Computed values

r²SCAN gives the (0 1 1) face of Zr$_{36}$Ni$_{11}$BiN$_{12}$ (zirconium nickel bismuth nitride) in Pm (nonmagnetic calculation) a surface energy per unit area of 1.4 J/m^2.
r2SCAN+rVV10 gives the (0001) surface of CsLi2Sb in P-3m1 a surface energy per unit area of 0.1 J/m^2.
r²SCAN predicts that Ca$_6$Sc$_{15}$Th$_2$HfO$_{32}$(1 0 0) in Pm has a surface energy per unit area of 1.2 J/m^2.
r²SCAN predicts that the (1 1 2) face of LiMgMn$_2$Te$_4$ (lithium magnesium manganese telluride) in I$\bar{4}$ has a surface energy per unit area of 0.4 J/m^2.
r2SCAN+rVV10 predicts that Sn$_2$GeO$_6$(1 1 0) in P4$_2$/mnm has a surface energy per unit area of 1.4 J/m^2.
r²SCAN predicts that Ca$_3$B$_2$N$_4$(1 1 0) in I2$_1$3 has a surface energy per unit area of 0.8 J/m^2.
r²SCAN predicts that the (001) surface of KSrPO4 in Pnma has a surface energy per unit area of 0.7 J/m^2.
r2SCAN+rVV10 gives the (0001) surface of Sb2TeSe2 in R-3m a surface energy per unit area of 0.2 J/m^2.